{"compound": "the reaction Si3H8* + Cl* → SiH3SiH2SiH2* + HCl* on Si/Ti-terminated Ti5Si3(0001)", "method": "r2SCAN+rVV10//rev-vdW-DF2", "remark": "not checked against measurements; run without spin, with rev-vdW-DF2's change with spin added; the program warned about an electronic state; an adsorbate has partly split", "reaction energy for separately adsorbed reactants and products [eV]": 1.79}
{"compound": "ZrCpCl3 + AlI3 → ZrCpCl2 + AlClI3 reaction on Al-terminated ZrAl3(110) in the D0_23 structure, all species adsorbed", "method": "rev-vdW-DF2", "remark": "this method puts whole depositions too far uphill", "reaction energy for separately adsorbed reactants and products [eV]": 0.61}
{"compound": "Zr2Al2O7 (amorphous)", "system": "reaction Zr-O + H2 → Zr-H + H-O of one molecule with one Zr-O bond, single representative site, r(Zr–O) = 2.17 Å, 7 O on the attacked Zr, 1 Al + 2 Zr on the leaving O, angles to the bond 97°/107°", "method": "r2SCAN+rVV10", "remark": "this method missed its lab check on reaction energies; a learned potential made the glass; other bonds change too; the search is unsure in glasses with a metal; the attacked bond doesn't fully break", "product-state energy with the free molecule plus empty glass as the zero of energy (negative = more stable) [eV]": 1.79}
{"compound": "hydrogenated amorphous carbon (a-C:H) with 36% H (modelled as C96H54)", "system": "reaction C-C + HBr → C-Br + H-C of one molecule with one C-C bond, at one 1.57 Å bond picked as typical, with the attacked C bonded to 1 H and 3 C, and the leaving C to 4 C at angles of 98°, 104° and 121° to the bond", "method": "PBE0-D3(BJ) on r2SCAN+rVV10 geometries", "remark": "the same calculation in r2SCAN+rVV10 missed its lab check on reaction energies; the glass is a bond-switching model; the product is barely a minimum", "product-state energy with the free molecule plus empty glass as the zero of energy (negative = more stable) [eV]": 4.03}
{"compound": "(01-12)-oriented InF3 surface", "system": "ligand transfer F* + Ga(CH3)3 → CH3* + GaF(CH3)2, which hands CH3 to a top In atom (originally bonded to 6 F), 1.17 nm² surface cell", "method": "r2SCAN+rVV10", "remark": "not checked against measurements", "overall reaction energy, separated reactants to separated products [eV]": 0.28, "reaction energy with products still adsorbed, relative to the separated reactants [eV]": -1.31, "energy change on desorption of the gaseous product [eV]": 1.59}
{"compound": "dissociation of adsorbed CH3CHNH into adsorbed CH3CNH and H on Pt(111)", "method": "optB88-vdW//rev-vdW-DF2", "remark": "not checked against measurements", "reaction energy for separately adsorbed reactants and products [eV]": -0.36}
{"compound": "reaction HCOOH* → CHOH* + O* on Ru(0001) precovered with 1.3 DMPD per nm²", "system": "1.59 nm² cell, dmpd: 2,4-dimethylpentadienyl", "method": "RPBE//rev-vdW-DF2", "remark": "not checked against measurements; an adsorbed state may be short-lived", "reaction energy for separately adsorbed reactants and products [eV]": 0.01}
{"compound": "reaction Ni(CO)* → Ni* + CO* on Ni-terminated δ-Ni2Si(100) (axes b < a < c) precovered with 15.3 Si per nm²", "system": "surface cell area 1.05 nm²", "method": "rev-vdW-DF2", "remark": "this method puts whole depositions too far uphill; the surface itself rearranges", "reaction energy for separately adsorbed reactants and products [eV]": 0.64}
{"compound": "bare cubic TaN(100), distorted", "system": "etch step HBr(g) → Br (on 1 Ta) + H (on 1 N) (HBr splitting its H-Br bond, starting over Ta and N), 1.54 nm² surface cell", "method": "RPBE//r2SCAN+rVV10", "remark": "not checked against measurements; its electronic state is in doubt; the ideal slab's distortion is peculiar to this cell", "energy of the product relative to the separated reactants [eV]": -1.71}
{"compound": "AlH(CH3)I* dissociating to Al(CH3)I* + H* on Al/Cu-terminated η2-CuAl(001) (b < c < a)", "method": "RPBE//rev-vdW-DF2", "remark": "this method puts whole depositions too far uphill", "reaction energy for separately adsorbed reactants and products [eV]": 0.31}
{"compound": "surface dissociation of Al(C2H5)2(acac)* into Al(C2H5)2* and acac* on Al-terminated NiAl(100)", "system": "acac: acetylacetonate", "method": "r2SCAN+rVV10//rev-vdW-DF2", "remark": "this method puts whole depositions too far uphill", "reaction energy for separately adsorbed reactants and products [eV]": 0.30}
{"compound": "reaction Hf(CH3O)(MeCp)2(CH3)* → Hf(CH3O)(MeCp)(CH3)* + (MeCp)* on Si-terminated HfSi(210) (axes b < c < a)", "method": "r2SCAN+rVV10//rev-vdW-DF2", "remark": "this method puts whole depositions too far uphill", "reaction energy for separately adsorbed reactants and products [eV]": -1.12}